Computed values

With RS-DDH, we obtain for a neutral O interstitial defect in Zn₆SSe₅ (Pmm2) (24-atom cell) a calculated width of the largest electronic gap close to EF of 2.468 eV and a calculated gap between the highest occupied and lowest unoccupied levels of 2.468 eV.
With DFT (r2SCAN), we obtain for a neutral Ni antisite on the Zr site in Zr₂NiAsP (P6₃/mmc) (30-atom cell) an avg. 1NN radial relaxation around the defect (+ outward, − inward) of -0.057 Å and a largest displacement magnitude among host-lattice atoms of 0.141 Å.
Calculations on a Sb-on-Sn substitution (site 1 of 2) in MgSnO₂ (Pmm2) (1 in 6) with TPSS (remark: doubtful: it includes the strain energy of another functional's geometry) yield a substitution energy of 1.46 eV.
With DFT (PBEsol), we obtain for the (100) surface of BaMg2AuZn (I4mm) (4.5 Å film) a WF of 2.77 eV.
With DFT (PBEsol), we obtain for Sr₆SiSn₂ (P6̄2m) a G_Hill of 18.46 GPa, a Hill Young's modulus EH of 45.91 GPa, an elastic stiffness constant C11 of 51.24 GPa, an elastic stiffness constant C12 of 21.54 GPa, an elastic stiffness constant C13 of 16.78 GPa and an elastic stiffness constant C33 of 55.82 GPa.
Calculations on the (110) face of CsCl-type FeSi (17.4 Å film) with DFT (r2SCAN) yield a DOS near EF (about ±0.2 eV) of 0.238 states/eV per atom.
Calculations on a neutral N interstitial defect in Ir₃InAl₂ (P4/mmm) (24-atom cell) with DFT (r2SCAN) yield a largest displacement magnitude among host-lattice atoms of 0.166 Å.
Calculations on ordered Ba₁.₅Sr₀.₅Au₂Sn (C2) with PET-MAD-S 1.6 (machine-learned potential) yield a transverse elastic wave velocity in the polycrystal of 1.399 km s⁻¹ and a θD from the mean sound velocity of 150.9 K.
With DFT (LDA), we obtain for the (110) face of Al₂GeS (I4̄2d) (7.9 Å film) an ionization potential (IP) of 5.04 eV.
With DFT (PBEsol), we obtain for a Li-on-Si substitution in Ir₂Si (Pnma) (1 in 8) a DOS near EF (about ±0.4 eV) of 0.485 states/eV per atom.
With DFT (LDA), we obtain for Hf4Zr2Ti2AsS15 (P1) a calculated gap between the highest occupied and lowest unoccupied levels of 0.000 eV.
Calculations on the (110) face of Ga₃PAs₂ (Cmc2₁) (11.6 Å film) with optB88-vdW yield an E_vac − E_CBM of 3.85 eV.